Formula	Symmetry	System	Method	Remark	Result
La8As4PSe3	R-3m	K on the La site (next to 3 As and 3 Se), 1-in-16 replacement	PBEsol	-	average DOS within approximately ±0.4 eV of the Fermi level 0.283 states/eV per atom
SrY4Se5	R-3m	Lu substituting for Y (site 2 of 2), 6.25% Lu	PBEsol	-	average DOS within approximately ±0.4 eV of the Fermi level 0.407 states/eV per atom
W3Ta2C5	P-6m2	Nb on the Ta site, 12.5% Nb substitution	PBEsol	-	average DOS within approximately ±0.4 eV of the Fermi level 0.415 states/eV per atom
Al4Ag3MgCa2	C222	Zn on the Al site (site 1 of 3), 1-in-12 replacement	PBEsol	-	average DOS within approximately ±0.4 eV of the Fermi level 0.494 states/eV per atom
FeCo	P-6m2	neutral Fe vacancy defect, supercell of 36 atoms	r²SCAN+rVV10	-	average DOS within approximately ±0.4 eV of the Fermi level 0.940 states/eV per atom; spin polarization around the Fermi energy -71.48 %; net spin magnetic moment per cell 79.1 Bohr magnetons; max. atomic spin moment ms 2.853 Bohr magnetons
AgC2S2O6F6	P-1	-	rVV10	-	average DOS within approximately ±0.4 eV of the Fermi level 0.157 states/eV per atom
A15 AlMo3	Pm-3n	Ru on the Mo site, 1-in-24 replacement	r²SCAN+rVV10	-	average DOS within approximately ±0.4 eV of the Fermi level 0.461 states/eV per atom
CuAu2Pd5	Pbam	neutral antisite Au on the Cu sublattice, supercell of 32 atoms	r²SCAN+SOC	-	average DOS within approximately ±0.4 eV of the Fermi level 0.999 states/eV per atom
In3Cu2Au3Pd	P-62m	neutral Cu self-interstitial, supercell of 27 atoms	HSE06	-	average DOS within approximately ±0.4 eV of the Fermi level 0.267 states/eV per atom
MoCrAs4	Cm	-	r²SCAN+rVV10	-	average DOS within approximately ±0.4 eV of the Fermi level 0.433 states/eV per atom
Heusler Co2MnGe	-	Pt on the Ge site, 1-in-8 replacement	LDA (VWN)	-	average DOS within approximately ±0.4 eV of the Fermi level 0.651 states/eV per atom; max. atomic spin moment ms 2.908 Bohr magnetons
PdCu2GeSe4	I-42m	Sb on the Se site, 1-in-16 replacement	r2SCAN	-	average DOS within approximately ±0.4 eV of the Fermi level 0.505 states/eV per atom
AlPt2	Pnma	-	r²SCAN+rVV10	-	average DOS within approximately ±0.4 eV of the Fermi level 0.343 states/eV per atom
GaCuHfSc	F-43m	neutral antisite Ga on the Sc sublattice, supercell of 32 atoms	r²SCAN+D3(BJ)-ATM	-	average DOS within approximately ±0.4 eV of the Fermi level 0.551 states/eV per atom; spin polarization around the Fermi energy 3.23 %; net spin magnetic moment per cell 5.835 Bohr magnetons; max. atomic spin moment ms 0.509 Bohr magnetons
Mo2NbTa	P4/mmm	-	r²SCAN+SOC	-	average DOS within approximately ±0.4 eV of the Fermi level 0.670 states/eV per atom
Mg4Pt2PdAu	R-3m	neutral Mg vacancy (14-fold site), 32-atom cell	HSE12s	-	average DOS within approximately ±0.4 eV of the Fermi level 0.294 states/eV per atom
SnCu3	P6_3/mmc	-	LDA	-	average DOS within approximately ±0.4 eV of the Fermi level 0.257 states/eV per atom
Cu6Pd6Ca	C2/m	neutral Pd vacancy defect (site 2 of 3), supercell of 26 atoms	HSE06	-	average DOS within approximately ±0.4 eV of the Fermi level 0.213 states/eV per atom
MoNbN2	Pmma	neutral N vacancy defect (next to 4 Mo and 2 Nb), supercell of 32 atoms	r²SCAN+SOC	-	average DOS within approximately ±0.4 eV of the Fermi level 0.408 states/eV per atom
TaMo3Se8	P-6m2	Bi substituting for Se (site 3 of 4), 12.5% Bi	rev-vdW-DF2	-	average DOS within approximately ±0.4 eV of the Fermi level 0.359 states/eV per atom
Al3Zn4AgY2	P-4m2	-	MS-B86bl	doubtful	average DOS within approximately ±0.4 eV of the Fermi level 0.375 states/eV per atom
In4NP2As	Pmm2	neutral In vacancy (next to 2 As and 2 P), 32-atom cell	MGGAC	-	average DOS within approximately ±0.4 eV of the Fermi level 0.218 states/eV per atom
SnZnY2	P-1	As on the Sn site, 1-in-8 replacement	LDA	-	average DOS within approximately ±0.4 eV of the Fermi level 0.923 states/eV per atom
In4NPAs2	P-42m	neutral N vacancy defect, supercell of 32 atoms	PBEsol	-	average DOS within approximately ±0.4 eV of the Fermi level 0.156 states/eV per atom